TiSn2 (space group #70), on the lattice of MoSn2 by HSE06 => electronic DOS in a window of about ±0.4 eV centered on the Fermi energy 0.491 states/eV per atom
Nb6Cr5Ni (space group #71), -3.6% uniaxial strain along [001] by r2SCAN+SOC => electronic DOS in a window of about ±0.4 eV centered on the Fermi energy 0.898 states/eV per atom